First-principles data

With harmonic transition-state theory on r2SCAN+rVV10//rev-vdW-DF2, we obtain for H loss from adsorbed Mo(NH3)F4 to give Mo(NH2)F4* and H* on β-Mo2N(001) with Mo/N termination (remark: the same calculation in rev-vdW-DF2 missed its lab check on barriers; may include the slab's own magnetism) a log10 of the forward rate coefficient in s⁻¹ at 200 °C of 1.3, a log10 of the forward rate coefficient in s⁻¹ at 300 °C of 3.2, a log10 of the forward rate coefficient in s⁻¹ at 400 °C of 4.5 and a log10 of the reverse rate constant in s⁻¹ at 300 °C, per site at unit coverages of -0.7.
Calculations on the conversion of cyclo[CH(SiH)CHCHCHCH]* to cyclo[CH(Si)CHCHCHCH]* + H* over IrSi(011) (Si-terminated, axes chosen so that b < a < c) with harmonic transition-state theory on optB88-vdW//rev-vdW-DF2 (remark: the same calculation in rev-vdW-DF2 missed its lab check on barriers) yield a log10 of the forward rate coefficient in s⁻¹ at 200 °C of 10.8, a log10 of the forward rate coefficient in s⁻¹ at 300 °C of 11.3, a log10 of the forward rate coefficient in s⁻¹ at 400 °C of 11.6 and a log10 of the reverse rate constant in s⁻¹ at 300 °C, per site at unit coverages of 12.2.
Calculations on *SiHCH3 → *SiCH3 + *H on C54-TiSi2(111) (Si-terminated) with harmonic transition-state theory on RPBE//rev-vdW-DF2 yield a log10 of the forward rate coefficient in s⁻¹ at 200 °C of 7.6, a log10 of the forward rate coefficient in s⁻¹ at 300 °C of 8.5, a log10 of the forward rate coefficient in s⁻¹ at 400 °C of 9.2 and a log10 of the reverse rate constant in s⁻¹ at 300 °C, per site at unit coverages of 9.5.
Calculations on the reaction Ru(cyclo[CCHCHCHCH])(Cp)* → Ru(Cp)* + cyclo[CCHCHCHCH]* on Al-terminated RuAl(100) with harmonic transition-state theory on optB88-vdW//rev-vdW-DF2 (remark: the same calculation in rev-vdW-DF2 missed its lab check on barriers) yield a log10 of the forward rate coefficient in s⁻¹ at 200 °C of 6.6, a log10 of the forward rate coefficient in s⁻¹ at 300 °C of 7.7, a log10 of the forward rate coefficient in s⁻¹ at 400 °C of 8.5 and a log10 of the reverse rate constant in s⁻¹ at 300 °C, per site at unit coverages of 6.7.
Calculations on Al(CH3)* → Al* + CH3* on Cu(111) with harmonic transition-state theory on rev-vdW-DF2 (remark: this method missed its lab check on barriers) yield a log10 of the forward rate coefficient in s⁻¹ at 200 °C of -2.9, a log10 of the forward rate coefficient in s⁻¹ at 300 °C of -0.3, a log10 of the forward rate coefficient in s⁻¹ at 400 °C of 1.6 and a log10 of the reverse rate constant in s⁻¹ at 300 °C, per site at unit coverages of 10.7.
Calculations on dissociation of adsorbed SiH3OCH3 into SiH2OCH3* and H* on Si-terminated NbSi2(10-12) with harmonic transition-state theory on rev-vdW-DF2 (remark: this method missed its lab check on barriers) yield a log10 of the forward rate coefficient in s⁻¹ at 200 °C of 13.0, a log10 of the forward rate coefficient in s⁻¹ at 300 °C of 13.1, a log10 of the forward rate coefficient in s⁻¹ at 400 °C of 13.1 and a log10 of the reactive uptake coefficient per gas-surface collision at T = 300 °C of 0.0.
Calculations on the reaction Rh(Me-amd)(CO)* → Rh(Me-amd)* + CO* on Rh(111) (Me-amd: N,N'-dimethylacetamidinate) with harmonic transition-state theory on RPBE//rev-vdW-DF2 (remark: an earlier saddle may be higher) yield a log10 of the forward rate coefficient in s⁻¹ at 200 °C of 6.0, a log10 of the forward rate coefficient in s⁻¹ at 300 °C of 7.3, a log10 of the forward rate coefficient in s⁻¹ at 400 °C of 8.0 and a log10 of the reverse rate constant in s⁻¹ at 300 °C, per site at unit coverages of 13.1.
With harmonic transition-state theory on r2SCAN+rVV10//rev-vdW-DF2, we obtain for dissociation of adsorbed SiHI into SiH* and I* on Si-terminated Mo3Si(110) (remark: the same calculation in rev-vdW-DF2 missed its lab check on barriers) a log10 of the forward rate coefficient in s⁻¹ at 200 °C of 11.9, a log10 of the forward rate coefficient in s⁻¹ at 300 °C of 12.0, a log10 of the forward rate coefficient in s⁻¹ at 400 °C of 12.1 and a log10 of the reverse rate constant in s⁻¹ at 300 °C, per site at unit coverages of 9.8.